Compound & Symmetry & System & Theory & Result \\
\hline
stannite copper manganese tin selenide & I-42m, #121 & - & RPBE & density of states within about 0.4 eV of the Fermi energy 0.226 states/eV per atom; spin polarization around the Fermi energy 11.23 %; largest on-site spin moment 4.058 μ_B \\
orthorhombic TaBiPbSrO6 & Amm2, #38 & 2 + 2 superlattice & PBEsol & mean nearest-neighbour (NN) distance of strontium for a coordination number of 3 2.469 angstrom \\